Calculated properties

triclinic CdV2(P2O7)2 in P-1 by r2SCAN+U → magnetization 0.19 T
Fe2NbTe3 in P21/m by r2SCAN+rVV10 → magnetization 0.38 T, spin polarization at the Fermi level -44 %